Computed values

When the (111) facet of cubic F2Sr in Fm-3m (film 10.0 angstroms in thickness) is calculated with DFT (PBEsol), the mean NN distance is 2.473 Å, the slab thickness d between the centres of the outermost atoms is 8.229 Å and the closest atom–atom distance is 2.469 Å.